Simulation summary

| Crystal | Case | Theory | Remark | Result |
|---|---|---|---|---|
| monoclinic Ga2O3 | Nb at the Ga position (Nb_{Ga}), on the 4i site with 6 O neighbours at a mean 2.00 Å | r²SCAN with HSE06 band edges | a lower state may be missing; a further charge may be stable | highest stable charge 2 e; lowest stable charge 0.00 e |
| the reaction SiCl2CH3* → SiClCH3* + Cl* on Si-terminated tetragonal MoSi2(112) | - | RPBE//rev-vdW-DF2 | no saddle, as the path falls straight to the products | energy of the proposed path's top above the adsorbed reactant 0.76 eV |
| added hydrogen atom in amorphous TiSi | mean over cells, without zero-point energy | RPBE on rescaled r²SCAN geometries | not checked against measurements; a learned potential made the glass | solution energy at the most stable site (per atom, from H2 gas) -0.31 eV |
| crystalline silicon (Fd-3m) doped to 1.5×10²¹ cm⁻³ with substitutional gallium (3.12 atomic percent) | periodic array of neutral dopants, at the undoped r2SCAN lattice, no spin-orbit coupling | TASK on r²SCAN geometries | the same calculation in HSE06 missed its lab check | calculated change in the band gap on doping (between the host-like band edges) -0.108 eV |
| diffusion of the pair of substitutional Cu and a vacancy on Ti sites along the Σ5 (310)[001] symmetric tilt grain boundary in rock-salt TiN | - | PBEsol | not checked against measurements | migration barrier (along [001]) 3.28 eV; migration barrier (along [1-30]) 3.18 eV; migration barrier in the easiest direction minus the bulk's 0.18 eV; migration barrier in the easiest direction minus the bulk's, plus the segregation energy -1.40 eV |
| amorphous SiO2 with 4.1 OH per nm² | reaction O-[C3H9Si]* + HfCpCl3 → O-Hf(C5H5)Cl2* + [C3H9Si]Cl (HfCpCl3 = trichloro(cyclopentadienyl)hafnium) at a full inhibitor layer of (dimethylamino)trimethylsilane (bound by SiMe3(NMe2) + H* → SiC3H9* + C2H7N; 2.8 per nm²), 1.45 nm² cell | r²SCAN+rVV10 | one patch of a glass that a learned potential made; the slab has a lower form | reacting Si-Cl distance at the transition state 2.55 Å; reacting Hf-O distance at the transition state 2.15 Å; reacting Si-O distance at the transition state 2.37 Å; reacting Hf-Cl distance at the transition state 2.53 Å |
| lone Cs atom on a substrate-free pristine 1H-MoSe2 single layer | - | r²SCAN+rVV10 | not checked against measurements | barrier to pass through the sheet from where it lands 10.75 eV |
| bare α-Al2O3(0001) | ligand transfer O* + NbF5 → O-NbF4* + F*, which hands F to a top Al atom (originally bonded to 3 O), 1.37 nm² cell | HSE06-D3(BJ)//r²SCAN+rVV10 | not checked against measurements | adsorption energy before reaction (negative if bound) -4.34 eV; reaction energy (from the separated reactants to the product) -4.40 eV |
| InGaZnO4 quenched into the amorphous state at 3 K ps⁻¹ | Ga atom (bonded to 5 O; 3.91 Å from the defect) at an O vacancy holding one H (charge +1; as H on metal; the missing O was bonded to 1 In, 1 Ga and 2 Zn; nearest metals Ga at 1.9 Å, Zn at 2.1 Å, Zn at 2.5 Å, In at 2.6 Å and Ga at 3.5 Å) | LAK on r²SCAN geometries | such values missed their lab check; a learned potential made the glass | quadrupole coupling C_Q of ⁷¹Ga 18.7 MHz |
| O(2×2)/Ru(0001) surface with hcp-site O at 1/4 ML coverage | Co atom (bonded to 10 C) of intact adsorbed CoCp2, coverage 0.99 per nm² | RPBE ΔSCF on r²SCAN+rVV10 geometries | not checked against measurements; less sure for a transition metal in a compound | core-level Co 2p3/2 binding-energy shift (relative to Co bonded to 7 C in gaseous CoCp(CO)2, after adding the adsorbate-free surface's work function) -1.84 eV |
| the reaction CH3NHCH2* → CH3NHCH* + H* on Si-terminated CoSi2(111) | - | harmonic transition-state theory on optB88-vdW//rev-vdW-DF2 | the same calculation in rev-vdW-DF2 missed its lab check on barriers | log10 of the forward rate constant in s⁻¹ (200 °C) 9.3; log10 of the forward rate constant in s⁻¹ (300 °C) 10.1; log10 of the forward rate constant in s⁻¹ (400 °C) 10.7; log10 of the backward rate constant in s⁻¹ (300 °C, per site at unit coverages) 10.3 |
| HfO2 on the In-terminated InP(001) surface | Hf atom (bonded to 7 O at 2.07 to 2.34 Å; 3.8 Å into the amorphous HfO2 from the interface) in a stack | PBEsol ΔSCF on HSE06 geometries | atoms' shifts narrowly missed their lab check; one small model of the interface; the frozen core made Hf's shifts 21% too large in test molecules | core-level Hf 4f binding-energy shift (relative to the mean line inside the amorphous HfO2) 0.35 eV; initial-state part of the Hf 4f shift (relative to the mean line inside the amorphous HfO2) 0.41 eV; final-state (screening) part of the Hf 4f shift (relative to the mean line inside the amorphous HfO2) -0.06 eV |